We ran DFT (PBEsol) on the band of the O-H stretch of hydrogen-bonded OH bonded to Ga and In (the lower in wavenumber of 2 such; one mode per cell) at the reacting site before the step O-H* + O-SiH2(NEt2)* → (O)2SiH2* + HNEt2 (earlier: SiH2(NEt2)2 binds at O-H and loses NEt2 as HNEt2) on a-InGaZnO4 surface at a coverage of 6.9 OH/nm² (1.2 nm² cell) (remark: not checked against measurements; one small patch, and a learned potential made the glass; rough, from few k-points) and found that its in-plane infrared intensity Ix + Iy per cell is 1000 km/mol.
We ran RPBE//rev-vdW-DF2 on the reaction Al(CH3CH(CH2)CH3)2(CH2CHCH2)* → Al(CH3CH(CH2)CH3)(CH2CHCH2)* + CH3CH(CH2)CH3* on Al-terminated NiAl(100) (remark: this method puts whole depositions too far uphill) and found that its ΔE_rxn (species adsorbed separately) is -0.96 eV.
We ran PBE0-D3(BJ) on r²SCAN+rVV10 geometries on one triplet O2 molecule in La2Si2O7 in the amorphous state (at one cell's lowest site, centred 2.32 Å from the nearest atom of the undisturbed glass, closest contact O to O 2.76 Å) (remark: not checked against measurements; a learned potential made the glass; bonds of the glass change; the search can miss sites where the gas takes an electron or reacts) and found that its insertion energy (from the gas phase, negative when bound) is 0.42 eV.
We ran r²SCAN on HSE06 geometries on Ti incorporated on the Zr sublattice adjacent to C incorporated on the O sublattice (Ti_Zr–C_O) in monoclinic zirconia (charge -1, spin 1/2, on the O site with 4 Zr at a mean 2.21 Å, about C1 symmetry, nucleus: Ti with 6 O at 1.91 to 2.42 Å and 1 C at 1.99 Å, part of the defect, 1.99 Å from the atom with the most spin) (remark: not checked against measurements; this charge is never the stable one) and found that its e²qQ/h of ⁴⁷Ti is -50.7 MHz.
When interstitial H in amorphous In2O3 (in cells of 150 atoms) (150-atom sample no. 5) is calculated with HSE06 (relaxed in HSE06) + transition-state theory with r²SCAN prefactors (remark: a learned potential made the glass; the activation energy is too high, to judge by measurements on In-Ga-Zn oxides), the diffusion activation energy of the defect (charge state +1, 100–400 °C) is 1.18 eV and the base-10 logarithm of the diffusivity prefactor D0 in cm²/s in the +1 charge state, 100–400 °C is -0.7.
We ran transition-state theory on PBEsol with r²SCAN+rVV10's prefactor on the Co monomer on Al(111) with a quarter of the first-layer atoms replaced by Ag (remark: not checked against measurements; the adatom is metastable, as it's lower once it enters or rearranges the surface; functionals disagree on its spin; the added element's arrangement is assumed) and found that its adatom hop rate per path along the easy diffusion direction at 25 °C is 4.2 s⁻¹, its adatom hop rate per path along the easy diffusion direction at 100 °C is 1000 s⁻¹, its adatom hop rate per path along the easy diffusion direction at 250 °C is 560000 s⁻¹ and its adatom hop rate per path along the easy diffusion direction at 400 °C is 1.8e+07 s⁻¹.
When the band of the less bonded S-H stretch of hydrogen-bonded SH2 bonded to Zn (one mode per cell) on zinc-blende ZnS(110), with one H2S for each top Zn, a third of them split into SH and H (1.2 nm² cell) is calculated with DFT (PBEsol) (remark: not checked against measurements; rough, from few k-points), the in-plane infrared intensity Ix + Iy per cell is 440 km/mol.
We ran PBEsol on HSE06 geometries on C on Al's site next to Zr on Al's site in α-Al2O3 in R-3c (charge -1, spin 1/2, about C1 symmetry, nucleus: Al with 6 O at 1.81 to 2.04 Å, 3.13 Å from the atom with the most spin) (remark: this charge is never the stable one) and found that its ²⁷Al quadrupolar coupling constant is 3.65 MHz and its N↑ − N↓ in the atom's Voronoi cell is 0.008 electrons.
When the transfer of one hydrogen atom from H2O* to the surface, leaving OH*, on Rh(111) initially covered with 1.9 Cp rings/nm² (1.57 nm² cell) is calculated with harmonic transition-state theory on rev-vdW-DF2 (remark: this method missed its lab check on clean surfaces' barriers), the log10 k_fwd (s⁻¹) at 200 °C is 5.3, the log10 k_fwd (s⁻¹) at 300 °C is 6.4, the log10 k_fwd (s⁻¹) at 400 °C is 7.1, the log₁₀(k_−1/s⁻¹), reverse step, per site with θ = 1 for each reacting adsorbate, T = 300 °C is 6.7 and the log₁₀ of the reaction probability per gas-surface collision at 300 °C, without blocking by the layer is -4.4.
When the pre-reaction complex of the gas-phase protolysis MoCl4 + CH3CH2OH → Mo(CH3CH2O)Cl3 + HCl (triplet) is calculated with ωB97X-D3(BJ), the entropy relative to the separated reactants at 298 K and 1 bar is -152.5 J/(mol K), the sum of Hirshfeld atomic charges Σq over the fragment from reactant 1 is -0.20 e and the excess of spin-up over spin-down electrons on the first reactant's atoms is 1.96.
We ran HSE06 on r²SCAN geometries on a Ga atom (with a share of the trapped electrons; neighbours O at 1.84 and 2.07 Å; nearest metal In at 2.75 Å; 0.8 Å from the defect) at an O vacancy with one H 2.7 Å away (charge -1; as H on metal; the missing O was bonded to 1 In and 2 Ga; the metals nearest to the vacant site are Ga at 0.8 Å, In at 2.3 Å, Ga at 2.8 Å, Ga at 3.2 Å and Ga at 3.5 Å) in amorphous ternary oxide containing indium and gallium in a mole ratio of 1 to 2 (remark: such values missed their lab check; a learned potential made the glass; metals trap two of the electrons, and in HSE06 such forms are almost never as stable as charge +1; the sign means little, as η is near 1) and found that its C_Q(⁷¹Ga) is -44.8 MHz and its ηQ is 0.93.
We ran DFT (r2SCAN) on an O atom (bonded to 2 In, 1 Ga and 1 Zn; 3.26 Å from the defect) at an O vacancy (charge +2; the missing O was bonded to 1 In, 1 Ga and 1 Zn; nearest metals In at 2.2 Å, Ga at 2.5 Å, Zn at 2.7 Å, Zn at 2.7 Å and In at 3.5 Å) in a-InGaZnO (In:Ga:Zn = 3:2:1) (remark: such values missed their lab check; a learned potential made the glass) and found that its ¹⁷O quadrupolar coupling constant C_Q is -2.26 MHz and its ηQ is 0.62.
We ran ωB97X-D3(BJ) on gaseous NbF4(OtBu)⁻ (doublet, anion of: (tert-butoxo)tetrafluoroniobium) and found that its maximum Hirshfeld spin population ρs(F) is 0.06 and its spin population on t-BuO (Hirshfeld) is 0.06.
When the etch step *Ru + *Cl → RuCl(g) (the Ru is an adatom, and takes Cl from the terrace) on RuAl(110) with 1.0 Cl per nm² on its terrace (1.00 nm² cell) is calculated with transition-state theory on rev-vdW-DF2//r²SCAN+rVV10 (remark: not checked against measurements; its electronic state is in doubt; r2SCAN+rVV10's magnetism here may be an artefact; the products lie above the transition state), the log10(k/s⁻¹) for barrier crossing at 25 °C is 8.0, the log10(k/s⁻¹) for barrier crossing at 250 °C is 10.1 and the log10(k/s⁻¹) for barrier crossing at 600 °C is 11.3.
When a free-standing 1.26 nm thick (001) film of iridium monosilicide in Pnma (16 atomic layers, both faces Si-terminated and cut 0.89 Å above the next Ir layer, 300 K, current along [010]) is calculated with RPBE on rescaled r²SCAN geometries (remark: not checked against measurements), the ballistic conductance per unit width for a Fermi level shift of -0.2 eV is 9.92 G₀/nm, the ballistic conductance per unit width for a Fermi level shift of -0.1 eV is 9.53 G₀/nm, the ballistic conductance per unit width for a Fermi level shift of +0.1 eV is 11.9 G₀/nm and the ballistic conductance per unit width for a Fermi level shift of +0.2 eV is 11.5 G₀/nm.
We ran harmonic transition-state theory on optB88-vdW//rev-vdW-DF2 on the bimolecular surface reaction of Al(CH3)3Cl and NiCl adsorbates to Al(CH3)2Cl and Ni(CH3)Cl adsorbates on the (111) face of nickel (remark: the same calculation in rev-vdW-DF2 missed its lab check on barriers; a bond is so stretched that an adsorbate may be little more than its pieces; a pose with a barely broken bond is lower; the path may rise further; the path may not begin at the reactant's pose; only an estimate, as no saddle converged) and found that its log₁₀(k_−1/s⁻¹), reverse step, per site with θ = 1 for each reacting adsorbate, T = 300 °C is 5.5.
We ran r²SCAN on HSE06 geometries on Mg on Si's site next to interstitial F in 4H-SiC in P63mc (4H polytype, charge 0, spin 1/2, on the quasi-cubic site of Si, about Cs symmetry, nucleus: F with 1 C at 1.44 Å and 1 Mg at 1.79 Å, part of the defect, 2.38 Å from the atom with the most spin) and found that its N↑ − N↓ in the atom's Voronoi cell is 0.022 electrons.
We ran hybrid DFT (HSE06) on S incorporated on the O sublattice adjacent to Ge incorporated on the Si sublattice (S_O–Ge_Si) in low quartz (silica) (charge -1, spin 1/2, about C1 symmetry, nucleus: O with 1 Si at 1.59 Å and 1 Ge at 1.81 Å, 1.81 Å from the atom with the most spin) (remark: a lower, rearranged state exists) and found that its ¹⁷O isotropic hyperfine coupling constant is -36.2 MHz, its A_dip(¹⁷O) (A∥ = A_iso + 2A_dip) is -4.79 MHz, its electric quadrupole interaction constant eQV_zz/h of O-17 is -5.62 MHz, its quadrupolar asymmetry parameter ηQ is 0.35, its N↑ − N↓ in the atom's Voronoi cell is 0.029 electrons and its PAW-sphere s spin population of the atom is 0.004 electrons.
We ran RPBE on r²SCAN geometries on Mn on Sc's site in ScAl in Pm-3m (remark: not checked against measurements) and found that its Mn impurity formation energy, referenced to bulk Mn and bulk Sc is 0.84 eV.
When O interstitial at the Σ3 (111)[1-10] symmetric tilt grain boundary in CsCl-type RhAl (one solute atom per 0.61 nm²) is calculated with RPBE (remark: not checked against measurements), the ground-state-site segregation energy from an interstitial site in bulk RhAl (negative if energetically favourable) is -1.01 eV.
When the sublimation Ga2(tBu)4(CH5N2)2(s) → Ga2(tBu)4(CH5N2)2(g) (CH5N2 has SMILES C[N-]N) (molecular crystal, space group P21/c, 2 formula units per primitive cell, hypothetical packing copied from the Al analogue, an ordered model of a disordered crystal) is calculated with r²SCAN+rVV10//rev-vdW-DF2 (remark: the same calculation in rev-vdW-DF2 missed its lab check on differences between like compounds), the vibrationless sublimation energy Δ_subE at 0 K is 136.5 kJ/mol and the subl. enthalpy (298 K) is 134.1 kJ/mol.
When Sr-doped antipolar orthorhombic Pbca Hf0.25Zr0.75O2 with 6.25% Sr on the cation sites and 3.12% charge-compensating O vacancies on the O sites (stress-free, one quasi-random Zr23Hf7Sr2O62 cell) is calculated with r²SCAN+rVV10 (remark: not checked against measurements), the calculated E_gap (counting any defect levels) is 4.20 eV.
We ran PBEsol on HSE06 geometries on a Sb-vacancy complex (V_Ge–Sb_Ge) in alpha-germanium (at the measured lattice, charge 0, spin 1/2, about Cs symmetry, nucleus: Ge with 4 Ge at 2.45 to 2.46 Å, 4.09 Å from the atom with the most spin, mean of 2 alike) (remark: another electronic state than HSE06's; the isotropic part lacks core polarization) and found that its isotropic ⁷³Ge hyperfine constant is -0.81 MHz and its b(⁷³Ge) (hyperfine tensor with A∥ = a + 2b) is 0.05 MHz.
We ran RPBE//r²SCAN+rVV10 on the reaction Fe* + 3 F* + 3 HCl(g) → Fe vacancy + FeCl3(g) + 3 HF(g) at a top Fe atom (originally bonded to 5 F) on FeF3(01-12) at its fivefold site (1.33 nm² cell) (remark: r2SCAN+rVV10 missed its lab check on which materials etch) and found that its energy of the overall reaction per atom removed is 1.55 eV.